DFT results

Q: What does WC give for rhombohedral B6LuY2 [R-3m] (remark: doubtful: it includes the strain energy of another functional's geometry)?
A: The YB2–LuB2 mixing energy (P6/mmm endmembers as reference) is 8.145 meV per atom.